formula; symmetry; case; functional; remark; result
wadsleyite (Mg2SiO4); Imma; Mo substituting for Mg (site 2 of 3), 1 in 16; PBEsol; doubtful: differences from other cells or methods may come from unequal k-meshes, smearings or other settings; maximum site-projected spin moment 1.207 μB
ZrRuAu2; No. 123; neutral point defect Zr_Ru, 32 atoms per supercell; WC; doubtful; D(E) averaged from about 0.4 eV below to about 0.4 eV above EF 0.421 states/eV per atom
NiP2; No. 58; point defect Co_Ni, substituted fraction x = 1/8; MS1; -; D(E) averaged from about 0.4 eV below to about 0.4 eV above EF 0.144 states/eV per atom
VNbCSn; No. 164; point defect Cr_V, substituted fraction x = 1/8; r2SCAN; doubtful; "D(E) averaged from about 0.4 eV below to about 0.4 eV above EF 0.565 states/eV per atom; degree of spin polarisation around EF 0.39 %; total magnetic moment per cell 1.435 μB; maximum site-projected spin moment 2.178 μB"
Ni2GaSi; No. 123; point defect Zn_Ni, substituted fraction x = 1/16; LDA; -; D(E) averaged from about 0.4 eV below to about 0.4 eV above EF 0.280 states/eV per atom
Tl2PbHfS4; No. 15; neutral point defect Hf_i, 32 atoms per supercell; r2SCAN; -; largest host-atom relaxation distance 0.707 angstrom
HfSbSe4; No. 12; freestanding sheet, layer count 1; HSE06+D3(BJ); -; computed band gap 0.00 eV
Ag12Zn3Sn; No. 123; neutral point defect Zn_Ag (site 5 of 5), 32-atom simulation cell, with respect to the elemental phases; MACE-MPA-0 (machine-learned potential); -; formation energy E_f 0.03 eV
MnCo3; No. 166; (0001) surface plane, film thickness 15.8 Å; r2SCAN; doubtful: the result may owe much to the strain of another method's geometry; maximum site-projected spin moment 3.504 μB
NiRhF6; No. 149; (11-20) surface plane, film thickness 9.5 Å; MACE-MPA-0 (machine-learned potential); -; surface energy per unit area 0.83 J/m2
Sr3Ni4Cu4; No. 121; point defect Au_Cu, substituted fraction x = 1/12; r2SCAN; -; "lattice parameter along the a axis 7.415 angstrom; unit-cell edge length c 7.416 angstrom; average distance from the dopant site to its 4 nearest neighbors 2.599 angstrom; atomic volume change ΔΩ/Ω0 1.149 %"
BaAuZn2Ga; No. 107; neutral point defect Ga_i, 25-atom simulation cell, with respect to the elemental phases; vdW-DF3-opt1; doubtful: it includes the strain energy of another functional's geometry; formation energy E_f 0.83 eV
SrPd2Ga; No. 12; -; r2SCAN; -; "lattice parameter along the a axis 9.900 angstrom; cell parameter along the b axis 5.715 angstrom; unit-cell edge length c 8.860 angstrom"
Pd2NiTe2; No. 72; (010) surface plane, film thickness 5.6 Å; PBEsol; -; computed band gap 0.00 eV
Lu2Ge2O7; No. 12; point defect N_O (site 3 of 3), substituted fraction x = 1/21; WC; doubtful: it includes the strain energy of another functional's geometry; substitution energy E_sub 4.52 eV
ScTiPd6; No. 123; neutral point defect V_Pd (next to 8 Pd and 4 Ti), 32-atom simulation cell, with respect to the elemental phases; TM; doubtful: it includes the strain energy of another functional's geometry; formation energy E_f 2.39 eV